{"formula": "CrRhPtPd", "sg": "Pm", "case": "neutral Rh-on-Cr antisite, 32-atom cell", "xc": "r2SCAN", "mean radial shift ⟨Δr⟩ of the defect's first neighbours (negative if inward) [Å]": 0.007, "maximum change in position of a host atom [Å]": 0.038}
{"formula": "MgAs2O6", "sg": "P-31m", "case": "neutral missing As atom (v_As), supercell of 27 atoms", "xc": "r2SCAN", "mean radial shift ⟨Δr⟩ of the defect's first neighbours (negative if inward) [Å]": 0.108, "maximum change in position of a host atom [Å]": 0.122}
{"formula": "yttrium indium gallium nitride (Y3In3Ga2N8)", "sg": "Pm", "case": "neutral missing In atom (v_In) (site 3 of 3), supercell of 32 atoms", "xc": "r2SCAN", "mean radial shift ⟨Δr⟩ of the defect's first neighbours (negative if inward) [Å]": 0.239, "maximum change in position of a host atom [Å]": 0.277}
{"formula": "Sc3N2", "sg": "P-3m1", "case": "neutral Sc vacancy (3-fold site), 35-atom cell", "xc": "r2SCAN", "mean radial shift ⟨Δr⟩ of the defect's first neighbours (negative if inward) [Å]": 0.150, "maximum change in position of a host atom [Å]": 0.150}
{"formula": "tantalum niobium vanadium nitride (TaNb4VN6)", "sg": "R3", "case": "neutral missing Ta atom (Va_Ta), supercell of 48 atoms", "xc": "r2SCAN", "mean radial shift ⟨Δr⟩ of the defect's first neighbours (negative if inward) [Å]": 0.082, "maximum change in position of a host atom [Å]": 0.090}
{"formula": "Ca-La-Ir compound CaLaIr", "sg": "Pnma", "case": "neutral missing La atom (v_La), supercell of 24 atoms", "xc": "r2SCAN", "mean radial shift ⟨Δr⟩ of the defect's first neighbours (negative if inward) [Å]": 0.221, "maximum change in position of a host atom [Å]": 0.558}
{"formula": "strontium calcium molybdenum oxide (SrCaMo2O8)", "sg": "I-4m2", "case": "neutral missing O atom (v_O) (site 2 of 2), supercell of 36 atoms", "xc": "r2SCAN", "mean radial shift ⟨Δr⟩ of the defect's first neighbours (negative if inward) [Å]": 0.121, "maximum change in position of a host atom [Å]": 0.302}
{"formula": "VK2FCl4", "sg": "P4/mmm", "case": "neutral missing F atom (Va_F), supercell of 32 atoms", "xc": "r2SCAN", "mean radial shift ⟨Δr⟩ of the defect's first neighbours (negative if inward) [Å]": 0.170, "maximum change in position of a host atom [Å]": 0.170}
{"formula": "Al4Ga3P3Sb4", "sg": "Cm", "case": "neutral missing Sb atom (v_Sb) (site 1 of 4), supercell of 42 atoms", "xc": "PBEsol", "mean radial shift ⟨Δr⟩ of the defect's first neighbours (negative if inward) [Å]": -0.531, "maximum change in position of a host atom [Å]": 0.875}
{"formula": "yttrium manganese silicide (YMnSi)", "sg": "Pnma", "case": "neutral Si-on-Mn antisite defect (Si_Mn), supercell of 24 atoms", "xc": "r2SCAN", "mean radial shift ⟨Δr⟩ of the defect's first neighbours (negative if inward) [Å]": 0.109, "maximum change in position of a host atom [Å]": 0.321}
{"formula": "SnSi2Ge3", "sg": "P63mc", "case": "neutral missing Si atom (v_Si) (site 2 of 2), supercell of 36 atoms", "xc": "r2SCAN", "mean radial shift ⟨Δr⟩ of the defect's first neighbours (negative if inward) [Å]": -0.535, "maximum change in position of a host atom [Å]": 2.009}
{"formula": "Pt-Au-Cu compound Pt3Au2Cu4", "sg": "C2/m", "case": "neutral Pt-on-Cu antisite defect (Pt_Cu) (next to 3 Au, 3 Cu and 6 Pt), supercell of 36 atoms", "xc": "r2SCAN", "mean radial shift ⟨Δr⟩ of the defect's first neighbours (negative if inward) [Å]": 0.029, "maximum change in position of a host atom [Å]": 0.077}